Simulation summary

compound	system	theory	remark	result
InGaZnO4 (amorphous)	In atom (bonded to 6 O at 2.12 to 2.34 Å), defect-free, quenched sample 8	LAK on r2SCAN geometries	such values missed their lab check, which had only other elements; a learned potential made the glass	QCC C_Q for In-115 137 MHz
gaseous GaMe(SMe)	name: (methanethiolato)(methyl)gallium	ωB97M-V//ωB97X-D3(BJ)	-	Ga 4s character of the added electron's orbital in the geometry-optimised anion 32 %; Ga 4p character of the added electron's orbital in the geometry-optimised anion 30 %; C 2p character of the added electron's orbital in the geometry-optimised anion 13 %; S 3p character of the added electron's orbital in the geometry-optimised anion 12 %; weight of the relaxed anion's excess-electron orbital outside the span of the occupied free-atom shells 6 %; root-mean-square (RMS) radius of the orbital occupied by the extra electron in the geometry-optimized anion 2.2 Å